DFT results

clean ruthenium (0001) versus OH-terminated amorphous SiO$_{2}$ (4.1 OH/nm²), initial uptake of bis(ethylcyclopentadienyl)ruthenium after the inhibitor 2,2,6,6-tetramethyl-3,5-heptanedione (enol) (100 Pa; a full layer wherever it stays), p$_{precursor}$ = 10 Pa by transition-state theory on optB88-vdW//r2SCAN+rVV10 (no better than guessing on published processes) (remark: r2SCAN+rVV10 missed its lab check on sticking probabilities; first steps on ideal surfaces, not a film's selectivity; one patch of a glass that a learned potential made; the slab has a lower form; this approach missed its lab check on selectivity; uptake on Ru(0001) is rough; uptake on SiO2 may be too low) => decadic logarithm of the uptake rate ratio r(Ru(0001))/r(SiO$_{2}$) at 250 °C 14.7, decadic logarithm of the uptake rate ratio r(Ru(0001))/r(SiO$_{2}$) at 350 °C 12.0